DFT results

GaHfCo$_2$ (P4/mmm), under biaxial strain of +1.5% in the (001) plane by MACE-MPA-0 (machine-learned potential) → atomic volume 13.8 A^3/atom
Sc3Ir2In (P4/mmm) by PET-OMAD-S (machine-learned potential) → atomic volume 18.1 A^3/atom
SrCaNBr (R-3m) by DFT (LDA) → atomic volume 21.0 A^3/atom
MgS$_2$ (Pa$\bar{3}$), under biaxial strain of +2% in the (001) plane by PET-OMAD-S (machine-learned potential) → atomic volume 19.1 A^3/atom
ZnSrC$_2$O$_6$ (R$\bar{3}$), under biaxial strain of +1.5% in the (10$\bar{1}$0) plane by DFT (r2SCAN) → atomic volume 11.7 A^3/atom
AlZnAu$_2$La (I$\bar{4}$m2) by DFT (r2SCAN) → atomic volume 21.0 A^3/atom
Ga$_4$In$_2$PAs$_5$ (P3m1) by hybrid DFT (HSE06) → atomic volume 24.3 A^3/atom
MgCaY$_2$Cs$_2$Se$_6$ (Amm2) by PET-MAD-S 1.6 (machine-learned potential) → atomic volume 33.3 A^3/atom